DFT results

1. reaction Si2H6* + Br* → SiH3SiH2* + HBr* on Si-terminated ZrSi2(021) (axes c < a < b): harmonic transition-state theory on rev-vdW-DF2 (remark: this method missed its lab check on barriers; a pose with a barely broken bond is lower; probably too high; only an estimate, as no saddle converged) log10 of the forward reaction rate per site in s⁻¹ at unit coverages and 200 °C 3.5, log10 of the forward reaction rate per site in s⁻¹ at unit coverages and 300 °C 5.3, log10 of the forward reaction rate per site in s⁻¹ at unit coverages and 400 °C 6.6
2. O interstitial in a stack of monoclinic HfO2(001) between two TaC(001) electrodes, 2.1 angstrom from the electrode's outer atomic plane at interface no. 2, 7.5×10¹³ per square centimetre: PBEsol (remark: one site in one model; not checked against measurements) formation energy with EF at the electrode Fermi level, relative to O2 molecules -4.57 eV
3. GaN (F-43m), inclusion of four hexagonally stacked layers on (111), both faces together: PBEsol on r2SCAN geometries (remark: not checked against measurements) fault energy per unit area -86.3 mJ/m²
4. bare Ru(0001), C atom (bonded to 3 H and C; one of 3 alike) of intact adsorbed (2,4-dimethylpentadienyl)(ethylcyclopentadienyl)ruthenium, coverage 0.99 per nm²: PBEsol ΔSCF on r2SCAN+rVV10 geometries (remark: not checked against measurements; partly dissociated, with a bond stretched by over 18%) core-level C 1s binding-energy shift (relative to C bonded to 3 H and C in gaseous Ru(EtCp)(dmpd), 1.51 Å from its heavy neighbour, after adding the adsorbate-free surface's work function) -0.12 eV